Relaxed structures from a DFT study of BP (F-43m); in shear on (111) along [11-2]

They can include metastable forms, forms that only their symmetry keeps from distorting, and reference structures, such as a clean host or a free molecule. Many lattices were held, and may come from another functional.

The crystal (BP), relaxed in r2SCAN with its shear strain held at 1.4% and its other strains free:
{"group": "Cm", "cell": {"a": 5.53, "b": 3.209, "c": 3.227, "beta": 125.5}, "sites": [["B", "2a", 0.4998, 0.5, 0.9996], ["P", "2a", 0.2502, 0.5, 0.2504]]}

The crystal (BP), relaxed in r2SCAN with its shear strain held at 3.5% and its other strains free:
{"group": "Cm", "cell": {"a": 5.496, "b": 3.215, "c": 3.258, "beta": 125.9}, "sites": [["B", "2a", 0.4995, 0.5, 0.9991], ["P", "2a", 0.2505, 0.5, 0.2509]]}

The crystal (BP), relaxed in r2SCAN with its shear strain held at 7% and its other strains free:
{"group": "Cm", "cell": {"a": 5.447, "b": 3.223, "c": 3.312, "beta": 126.67}, "sites": [["B", "2a", 0.4989, 0.5, 0.9983], ["P", "2a", 0.2511, 0.5, 0.2517]]}

The crystal (BP), relaxed in r2SCAN with its shear strain held at 10.5% and its other strains free:
{"group": "Cm", "cell": {"a": 5.407, "b": 3.233, "c": 3.367, "beta": 127.57}, "sites": [["B", "2a", 0.4983, 0.5, 0.9977], ["P", "2a", 0.2517, 0.5, 0.2523]]}

The crystal (BP), relaxed in r2SCAN with its shear strain held at 14% and its other strains free:
{"group": "Cm", "cell": {"a": 5.376, "b": 3.241, "c": 3.424, "beta": 128.55}, "sites": [["B", "2a", 0.4976, 0.5, 0.9971], ["P", "2a", 0.2524, 0.5, 0.2529]]}

The crystal (BP), relaxed in r2SCAN with its shear strain held at 17.5% and its other strains free:
{"group": "Cm", "cell": {"a": 5.349, "b": 3.248, "c": 3.48, "beta": 129.62}, "sites": [["B", "2a", 0.4965, 0.5, 0.996], ["P", "2a", 0.2535, 0.5, 0.254]]}

The crystal (BP), relaxed in r2SCAN with its shear strain held at 21% and its other strains free:
{"group": "Cm", "cell": {"a": 5.329, "b": 3.256, "c": 3.537, "beta": 130.73}, "sites": [["B", "2a", 0.4954, 0.5, 0.9948], ["P", "2a", 0.2546, 0.5, 0.2552]]}

The crystal (BP), relaxed in r2SCAN with its shear strain held at 24.5% and its other strains free:
{"group": "Cm", "cell": {"a": 5.315, "b": 3.263, "c": 3.595, "beta": 131.89}, "sites": [["B", "2a", 0.4942, 0.5, 0.9938], ["P", "2a", 0.2558, 0.5, 0.2562]]}

The crystal (BP), relaxed in r2SCAN with its shear strain held at 28% and its other strains free:
{"group": "Cm", "cell": {"a": 5.304, "b": 3.268, "c": 3.652, "beta": 133.05}, "sites": [["B", "2a", 0.4927, 0.5, 0.9923], ["P", "2a", 0.2573, 0.5, 0.2577]]}

The crystal (BP), relaxed in r2SCAN with its shear strain held at 31.5% and its other strains free:
{"group": "Cm", "cell": {"a": 5.301, "b": 3.271, "c": 3.711, "beta": 134.23}, "sites": [["B", "2a", 0.4911, 0.5, 0.9909], ["P", "2a", 0.2589, 0.5, 0.2591]]}

The crystal (BP), relaxed in r2SCAN with its shear strain held at 35% and its other strains free:
{"group": "Cm", "cell": {"a": 5.292, "b": 3.273, "c": 3.722, "beta": 134.57}, "sites": [["B", "2a", 0, 0, 0.0107], ["P", "2a", 0.5, 0, 0.7393]]}

The crystal (BP), relaxed in r2SCAN with its shear strain held at 38.5% and its other strains free:
{"group": "Cm", "cell": {"a": 5.27, "b": 3.275, "c": 3.649, "beta": 133.36}, "sites": [["B", "2a", 0.0005, 0, 0.0132], ["P", "2a", 0.4995, 0, 0.7368]]}

The crystal (BP), relaxed in r2SCAN with its shear strain held at 47.25% and its other strains free:
{"group": "Cm", "cell": {"a": 5.234, "b": 3.27, "c": 3.483, "beta": 130.29}, "sites": [["B", "2a", 0.0046, 0, 0.0232], ["P", "2a", 0.4954, 0, 0.7268]]}

The crystal (BP), relaxed in r2SCAN with its shear strain held at 47.25% and its other strains free:
{"group": "Cm", "cell": {"a": 5.341, "b": 3.243, "c": 3.546, "beta": 130.95}, "sites": [["B", "2a", 0.0206, 0, 0.0355], ["P", "2a", 0.4794, 0, 0.7145]]}

The crystal (BP), relaxed in r2SCAN with its shear strain held at 46.37% and its other strains free:
{"group": "Cm", "cell": {"a": 5.269, "b": 3.257, "c": 3.521, "beta": 130.75}, "sites": [["B", "2a", 0.0142, 0, 0.0308], ["P", "2a", 0.4858, 0, 0.7192]]}

The crystal (BP), relaxed in r2SCAN with its shear strain held at 45.5% and its other strains free:
{"group": "Cm", "cell": {"a": 5.247, "b": 3.266, "c": 3.522, "beta": 130.93}, "sites": [["B", "2a", 0.0096, 0, 0.0264], ["P", "2a", 0.4904, 0, 0.7236]]}

The crystal (BP), relaxed in r2SCAN with its shear strain held at 42% and its other strains free:
{"group": "Cm", "cell": {"a": 5.248, "b": 3.274, "c": 3.577, "beta": 132.11}, "sites": [["B", "2a", 0.0023, 0, 0.0174], ["P", "2a", 0.4977, 0, 0.7326]]}

The crystal (BP), relaxed in PBEsol with its shear strain held at 1.4% and its other strains free:
{"group": "Cm", "cell": {"a": 5.513, "b": 3.2, "c": 3.217, "beta": 125.5}, "sites": [["B", "2a", 0.4998, 0.5, 0.9996], ["P", "2a", 0.2502, 0.5, 0.2504]]}

The crystal (BP), relaxed in PBEsol with its shear strain held at 3.5% and its other strains free:
{"group": "Cm", "cell": {"a": 5.479, "b": 3.206, "c": 3.248, "beta": 125.91}, "sites": [["B", "2a", 0.4994, 0.5, 0.9989], ["P", "2a", 0.2506, 0.5, 0.2511]]}

The crystal (BP), relaxed in PBEsol with its shear strain held at 7% and its other strains free:
{"group": "Cm", "cell": {"a": 5.429, "b": 3.215, "c": 3.3, "beta": 126.69}, "sites": [["B", "2a", 0.4987, 0.5, 0.998], ["P", "2a", 0.2513, 0.5, 0.252]]}

The crystal (BP), relaxed in PBEsol with its shear strain held at 10.5% and its other strains free:
{"group": "Cm", "cell": {"a": 5.389, "b": 3.225, "c": 3.355, "beta": 127.6}, "sites": [["B", "2a", 0.498, 0.5, 0.9973], ["P", "2a", 0.252, 0.5, 0.2527]]}

The crystal (BP), relaxed in PBEsol with its shear strain held at 14% and its other strains free:
{"group": "Cm", "cell": {"a": 5.354, "b": 3.233, "c": 3.409, "beta": 128.59}, "sites": [["B", "2a", 0.497, 0.5, 0.9962], ["P", "2a", 0.253, 0.5, 0.2538]]}

The crystal (BP), relaxed in PBEsol with its shear strain held at 17.5% and its other strains free:
{"group": "Cm", "cell": {"a": 5.326, "b": 3.241, "c": 3.464, "beta": 129.66}, "sites": [["B", "2a", 0.4958, 0.5, 0.995], ["P", "2a", 0.2542, 0.5, 0.255]]}

The crystal (BP), relaxed in PBEsol with its shear strain held at 21% and its other strains free:
{"group": "Cm", "cell": {"a": 5.303, "b": 3.248, "c": 3.519, "beta": 130.79}, "sites": [["B", "2a", 0.4945, 0.5, 0.9937], ["P", "2a", 0.2555, 0.5, 0.2563]]}

The crystal (BP), relaxed in PBEsol with its shear strain held at 24.5% and its other strains free:
{"group": "Cm", "cell": {"a": 5.283, "b": 3.256, "c": 3.573, "beta": 131.95}, "sites": [["B", "2a", 0.493, 0.5, 0.9922], ["P", "2a", 0.257, 0.5, 0.2578]]}

The crystal (BP), relaxed in PBEsol with its shear strain held at 28% and its other strains free:
{"group": "Cm", "cell": {"a": 5.269, "b": 3.26, "c": 3.629, "beta": 133.11}, "sites": [["B", "2a", 0.4914, 0.5, 0.9908], ["P", "2a", 0.2586, 0.5, 0.2592]]}

The crystal (BP), relaxed in PBEsol with its shear strain held at 31.5% and its other strains free:
{"group": "Cm", "cell": {"a": 5.261, "b": 3.264, "c": 3.684, "beta": 134.3}, "sites": [["B", "2a", 0.4895, 0.5, 0.9892], ["P", "2a", 0.2605, 0.5, 0.2608]]}

The crystal (BP), relaxed in PBEsol with its shear strain held at 35% and its other strains free:
{"group": "Cm", "cell": {"a": 5.246, "b": 3.265, "c": 3.686, "beta": 134.51}, "sites": [["B", "2a", 0.0001, 0, 0.0129], ["P", "2a", 0.4999, 0, 0.7371]]}

The crystal (BP), relaxed in PBEsol with its shear strain held at 38.5% and its other strains free:
{"group": "Cm", "cell": {"a": 5.219, "b": 3.267, "c": 3.608, "beta": 133.3}, "sites": [["B", "2a", 0.0007, 0, 0.016], ["P", "2a", 0.4993, 0, 0.734]]}

The crystal (BP), relaxed in PBEsol with its shear strain held at 42% and its other strains free:
{"group": "Cm", "cell": {"a": 5.19, "b": 3.27, "c": 3.529, "beta": 132.05}, "sites": [["B", "2a", 0.0014, 0, 0.0193], ["P", "2a", 0.4986, 0, 0.7307]]}

The crystal (BP), relaxed in PBEsol with its shear strain held at 45.5% and its other strains free:
{"group": "Cm", "cell": {"a": 5.166, "b": 3.272, "c": 3.456, "beta": 130.77}, "sites": [["B", "2a", 0.0028, 0, 0.0238], ["P", "2a", 0.4972, 0, 0.7262]]}

The crystal (BP), relaxed in PBEsol with its shear strain held at 52.5% and its other strains free:
{"group": "Cm", "cell": {"a": 5.267, "b": 3.22, "c": 3.409, "beta": 128.9}, "sites": [["B", "2a", 0.0237, 0, 0.0459], ["P", "2a", 0.4763, 0, 0.7041]]}

The crystal (BP), relaxed in PBEsol with its shear strain held at 50.75% and its other strains free:
{"group": "Cm", "cell": {"a": 5.143, "b": 3.265, "c": 3.356, "beta": 128.82}, "sites": [["B", "2a", 0.0064, 0, 0.0324], ["P", "2a", 0.4936, 0, 0.7176]]}

The crystal (BP), relaxed in PBEsol with its shear strain held at 49% and its other strains free:
{"group": "Cm", "cell": {"a": 5.148, "b": 3.269, "c": 3.387, "beta": 129.46}, "sites": [["B", "2a", 0.0052, 0, 0.0294], ["P", "2a", 0.4948, 0, 0.7206]]}

The crystal (BP), relaxed in RPBE with the lattice free:
{"group": "F-43m", "cell": {"a": 4.572}, "sites": [["B", "4a", 0, 0, 0], ["P", "4c", 0.25, 0.25, 0.25]]}

The crystal (BP), relaxed in RPBE with its shear strain held at 1.4% and its other strains free:
{"group": "Cm", "cell": {"a": 5.576, "b": 3.236, "c": 3.254, "beta": 125.5}, "sites": [["B", "2a", 0.4998, 0.5, 0.9996], ["P", "2a", 0.2502, 0.5, 0.2504]]}

The crystal (BP), relaxed in RPBE with its shear strain held at 3.5% and its other strains free:
{"group": "Cm", "cell": {"a": 5.541, "b": 3.241, "c": 3.285, "beta": 125.9}, "sites": [["B", "2a", 0.4995, 0.5, 0.9991], ["P", "2a", 0.2505, 0.5, 0.2509]]}

The crystal (BP), relaxed in RPBE with its shear strain held at 7% and its other strains free:
{"group": "Cm", "cell": {"a": 5.492, "b": 3.25, "c": 3.339, "beta": 126.67}, "sites": [["B", "2a", 0.4989, 0.5, 0.9983], ["P", "2a", 0.2511, 0.5, 0.2517]]}

The crystal (BP), relaxed in RPBE with its shear strain held at 10.5% and its other strains free:
{"group": "Cm", "cell": {"a": 5.451, "b": 3.26, "c": 3.394, "beta": 127.57}, "sites": [["B", "2a", 0.4983, 0.5, 0.9977], ["P", "2a", 0.2517, 0.5, 0.2523]]}

The crystal (BP), relaxed in RPBE with its shear strain held at 14% and its other strains free:
{"group": "Cm", "cell": {"a": 5.419, "b": 3.268, "c": 3.451, "beta": 128.56}, "sites": [["B", "2a", 0.4975, 0.5, 0.997], ["P", "2a", 0.2525, 0.5, 0.253]]}

The crystal (BP), relaxed in RPBE with its shear strain held at 17.5% and its other strains free:
{"group": "Cm", "cell": {"a": 5.391, "b": 3.275, "c": 3.507, "beta": 129.62}, "sites": [["B", "2a", 0.4964, 0.5, 0.9958], ["P", "2a", 0.2536, 0.5, 0.2542]]}

The crystal (BP), relaxed in RPBE with its shear strain held at 21% and its other strains free:
{"group": "Cm", "cell": {"a": 5.368, "b": 3.283, "c": 3.563, "beta": 130.74}, "sites": [["B", "2a", 0.4952, 0.5, 0.9946], ["P", "2a", 0.2548, 0.5, 0.2554]]}

The crystal (BP), relaxed in RPBE with its shear strain held at 24.5% and its other strains free:
{"group": "Cm", "cell": {"a": 5.352, "b": 3.29, "c": 3.62, "beta": 131.9}, "sites": [["B", "2a", 0.494, 0.5, 0.9934], ["P", "2a", 0.256, 0.5, 0.2566]]}

The crystal (BP), relaxed in RPBE with its shear strain held at 28% and its other strains free:
{"group": "Cm", "cell": {"a": 5.338, "b": 3.295, "c": 3.676, "beta": 133.07}, "sites": [["B", "2a", 0.4924, 0.5, 0.9919], ["P", "2a", 0.2576, 0.5, 0.2581]]}

The crystal (BP), relaxed in RPBE with its shear strain held at 31.5% and its other strains free:
{"group": "Cm", "cell": {"a": 5.332, "b": 3.298, "c": 3.734, "beta": 134.26}, "sites": [["B", "2a", 0.4906, 0.5, 0.9903], ["P", "2a", 0.2594, 0.5, 0.2597]]}

The crystal (BP), relaxed in RPBE with its shear strain held at 35% and its other strains free:
{"group": "Cm", "cell": {"a": 5.318, "b": 3.302, "c": 3.738, "beta": 134.53}, "sites": [["B", "2a", 0, 0, 0.0113], ["P", "2a", 0.5, 0, 0.7387]]}

The crystal (BP), relaxed in RPBE with its shear strain held at 38.5% and its other strains free:
{"group": "Cm", "cell": {"a": 5.293, "b": 3.301, "c": 3.662, "beta": 133.32}, "sites": [["B", "2a", 0.0006, 0, 0.0141], ["P", "2a", 0.4994, 0, 0.7359]]}

The crystal (BP), relaxed in RPBE with its shear strain held at 42% and its other strains free:
{"group": "Cm", "cell": {"a": 5.267, "b": 3.302, "c": 3.586, "beta": 132.07}, "sites": [["B", "2a", 0.0013, 0, 0.0175], ["P", "2a", 0.4987, 0, 0.7325]]}

The crystal (BP), relaxed in RPBE with its shear strain held at 45.5% and its other strains free:
{"group": "Cm", "cell": {"a": 5.246, "b": 3.303, "c": 3.514, "beta": 130.8}, "sites": [["B", "2a", 0.0033, 0, 0.0221], ["P", "2a", 0.4967, 0, 0.7279]]}

The crystal (BP), relaxed in RPBE with its shear strain held at 48.12% and its other strains free:
{"group": "Cm", "cell": {"a": 5.302, "b": 3.27, "c": 3.511, "beta": 130.15}, "sites": [["B", "2a", 0.0175, 0, 0.0362], ["P", "2a", 0.4825, 0, 0.7138]]}

The crystal (BP), relaxed in RPBE with its shear strain held at 47.25% and its other strains free:
{"group": "Cm", "cell": {"a": 5.277, "b": 3.284, "c": 3.511, "beta": 130.29}, "sites": [["B", "2a", 0.0139, 0, 0.0324], ["P", "2a", 0.4861, 0, 0.7176]]}

The crystal (BP), relaxed in RPBE with its shear strain held at 46.37% and its other strains free:
{"group": "Cm", "cell": {"a": 5.243, "b": 3.302, "c": 3.499, "beta": 130.48}, "sites": [["B", "2a", 0.0043, 0, 0.0236], ["P", "2a", 0.4957, 0, 0.7264]]}
